Compound; Space group; System; Theory; Remark; Electron affinity [eV]
InGaSSe; P3m1; nanosheet, 3 layers; PBE+D3(BJ); doubtful; 4.75